{"formula": "Cu3 Fe6 Ni2 Pd1", "sg": "P4/mmm", "xc": "HSE06", "density of states within about 0.4 eV of the Fermi level [states/eV per atom]": 0.409, "spin polarisation near the Fermi level [%]": -47.52, "largest spin moment on one atom [μB]": 3.247}
{"formula": "Hf1 Nb1 O6 Pb2", "sg": "P4/mmm", "case": "P4/mmm-ordered, unlike-pair fraction 67%", "xc": "PBEsol", "density of states within about 0.4 eV of the Fermi level [states/eV per atom]": 0.397, "energy relative to the Fm-3m order [meV/atom]": 3.386}
{"formula": "Au4 S1 Se1", "sg": "R-3m", "xc": "HSE06", "density of states within about 0.4 eV of the Fermi level [states/eV per atom]": 0.421}
{"formula": "Co1 Mo1 Nb1", "sg": "Cm", "xc": "r²SCAN", "density of states within about 0.4 eV of the Fermi level [states/eV per atom]": 0.977}